Computed values

[r2SCAN+rVV10] CoSi (cobalt monosilicide) in Immm: volume = 11.4 Å³ per atom
[MS0] RuCuAl₄ in R3̄m: volume = 16.2 Å³ per atom
[DFT (r2SCAN)] ZrFe5 in F-43m: volume = 13.5 Å³ per atom
[rVV10] AlIn3Se8 in Cm: volume = 26.2 Å³ per atom